Simulation summary

Calculations on a (120)-oriented surface of zinc indium tin nitride Zn₅In₂Sn₅N₁₂ (space group Pc, #7) with r2SCAN+rVV10 (remark: may be polar) yield a surface energy per unit area of 1.70 J m⁻².
With r2SCAN meta-GGA, we obtain for type-I clathrate Ba₄Ag₃Si₂₀ (221) a surface energy per unit area of 0.89 J m⁻².
Calculations on the (100) surface of Ba2Sr2Ti2Nb4O13 (space group Fmm2) with r2SCAN meta-GGA yield a surface energy per unit area of 0.47 J m⁻².
Calculations on the (001) surface of ZrTi8O6 (space group P2/m) with r2SCAN meta-GGA yield a surface energy per unit area of 1.55 J m⁻².
Calculations on cubic perovskite cesium calcium hydride (210) with r2SCAN+rVV10 yield a surface energy per unit area of 0.59 J m⁻².
Calculations on a (101)-oriented surface of cesium palladium gold iodide Cs₂PdAuI₅ (space group P4/mmm, #123) with r2SCAN meta-GGA (remark: perhaps lowered by a distortion) yield a surface energy per unit area of 0.05 J m⁻².
With r2SCAN meta-GGA, we obtain for the (001) surface of RhZnAl2 (space group I4/mmm) a surface energy per unit area of 0.93 J m⁻².
Calculations on a (102)-oriented surface of ruthenium silicide Ru₃Si₄ (space group I4₁22, #98) with r2SCAN meta-GGA yield a surface energy per unit area of 1.34 J m⁻².
Calculations on a (011)-oriented surface of scandium titanium nitride ScTi₂N₂ (space group Immm, #71) with r2SCAN meta-GGA yield a surface energy per unit area of 2.31 J m⁻².
With r2SCAN meta-GGA, we obtain for the (11-26) surface of Ba3Lu4O9 (space group R3) a surface energy per unit area of 1.17 J m⁻².
Calculations on a (210)-oriented surface of HfNi intermetallic (space group Pnma, #62) (no spin) with r2SCAN meta-GGA yield a surface energy per unit area of 1.97 J m⁻².
With r2SCAN meta-GGA, we obtain for a (001)-oriented surface of sodium titanium vanadium oxide NaTiVO₄ (space group Pnma, #62) a surface energy per unit area of 0.76 J m⁻².
With r2SCAN+U, we obtain for Ca₇ZnMn₈Te₈O₄₈ (101̄1) (space group P312, #149) (remark: may be polar) a surface energy per unit area of 1.12 J m⁻².
Calculations on a (101̄2)-oriented surface of titanium phosphide Ti₈P₉ (space group P6₃/mmc, #194) with r2SCAN meta-GGA yield a surface energy per unit area of 1.43 J m⁻².
Calculations on a (312)-oriented surface of TaW₇ intermetallic (space group P4/mmm, #123) with r2SCAN meta-GGA yield a surface energy per unit area of 3.71 J m⁻².
Calculations on the (11-20) surface of Y6Pt7Zn (space group R-3) with r2SCAN meta-GGA yield a surface energy per unit area of 1.14 J m⁻².
Calculations on the (210) surface of YPtAl (space group Pnma) with r2SCAN meta-GGA yield a surface energy per unit area of 1.38 J m⁻².
With r2SCAN meta-GGA, we obtain for a (202̄1)-oriented surface of beryllium aluminum carbide BeAl₂C₂ (space group P6₃/mmc, #194) (remark: may be polar) a surface energy per unit area of 1.77 J m⁻².
Calculations on a (110)-oriented surface of calcium beryllium antimonide Ca₂BeSb₂ (space group I4̄2d, #122) with r2SCAN+rVV10 yield a surface energy per unit area of 0.90 J m⁻².
Calculations on a (102)-oriented surface of scandium ruthenium bromide Sc₃RuBr₄ (space group Pnma, #62) with r2SCAN meta-GGA yield a surface energy per unit area of 0.11 J m⁻².
Calculations on a (031)-oriented surface of protactinium oxide Pa₃O (space group Immm, #71) with r2SCAN meta-GGA yield a surface energy per unit area of 1.43 J m⁻².
With r2SCAN meta-GGA, we obtain for the (001) surface of FeAl (space group Imma) a surface energy per unit area of 1.70 J m⁻².
With r2SCAN meta-GGA, we obtain for Ba₂SrMgTa₂O₉ (213̄0) (space group P6₃/mmc, #194) (remark: perhaps lowered by a distortion) a surface energy per unit area of 1.12 J m⁻².
With r2SCAN+rVV10, we obtain for a (0001)-oriented surface of lithium cadmium telluride Li₂CdTe₂ (space group P3m1, #156) a surface energy per unit area of 0.27 J m⁻².